DFT results

compound; space group; system; observed; functional; remark; result
PtMnMgO4; Imma; -; -; PBE+U; -; "lattice constant a 6.070 Å; lattice constant b 6.269 Å; lattice constant c 8.732 Å"
Al4PAs2Sb; R3m; -; -; MACE-MPA-0 (machine-learned potential); -; elastic constant C44 30.12 GPa
ReVS4; -; free-standing 2D crystal, strained +1% along both in-plane axes; -; r²SCAN; -; "hole mass (harmonic mean over directions) 2.136 m_e; energy relative to the unstrained cell 2.772 meV/atom; mean in-plane stress, positive in tension 1.641 N/m"
InAgAu3; P3m1; +1% (0001) biaxial strain; -; GGA-PBE; -; density of states within about 0.2 eV of the Fermi level 0.314 states/eV per atom
Mg3ZnS4; Pm-3m; -2.25% biaxial strain in the (001) plane, other dimensions held; -; PET-OMAD-S+D3(BJ) (machine-learned potential); -; "energy relative to the unstrained cell 11.93 meV/atom; mean in-plane stress, positive in tension -5.307 GPa"
CdZn3S4; P3m1; -; -; PET-OMAD-S (machine-learned potential); -; volume 20.5 Å³/atom
NbAs; I41md; -; -; GGA-PBEsol; -; elastic constant C44 85.89 GPa
HfCa4O6; R-3c; -; -; GGA-PBEsol; -; hole mass (harmonic mean over directions) 1.803 m_e
ZnAg2Li4Ge; R3m; +0.75% strain applied along the [0001] axis; -; GGA-PBE; -; density of states within about 0.2 eV of the Fermi level 0.260 states/eV per atom
K2BiNbO6; Pmm2; -; -; GGA-PBEsol; -; "density 5.739 g/cm³; mean distance to the nearest neighbour 2.147 Å; lattice constant a 4.080 Å; lattice constant b 8.142 Å; lattice constant c 4.146 Å; mean distance from the Bi site to its 6 nearest neighbours 2.080 Å"
nickel monoxide; R-3m; -1.5% (0001) biaxial strain; unstrained NiO (rhombohedral, R-3m): ordered moment = 2 μB (for Ni, neutron diffraction); AM05; -; largest spin moment on one atom 1.242 μB
LiPt6Mg; P4/mmm; -; -; PET-OMAD-S (machine-learned potential); without LO-TO splitting; highest zone-center phonon 360 cm-1
tritantalum pentanitride; Imm2; -1.5% (001) biaxial strain; -; PET-OMAD-S+D3(BJ) (machine-learned potential); -; "energy relative to the unstrained cell 8.413 meV/atom; mean in-plane stress, positive in tension -8.314 GPa"
orthorhombic sodium tantalum oxide; Pnma; P = 4 GPa; -; GGA-PBEsol; without LO-TO splitting; highest zone-center phonon 952 cm-1
GeSiC2; P-6m2; -0.75% (0001) biaxial strain; -; PBE+D3(BJ); -; theoretical band gap 1.40 eV
TiHfSr2O6; Fm-3m; +2.4% equibiaxial strain in (001), other strain components zero; -; PET-MAD-S 1.6 (machine-learned potential); -; "energy relative to the unstrained cell 18.52 meV/atom; mean in-plane stress, positive in tension 9.022 GPa"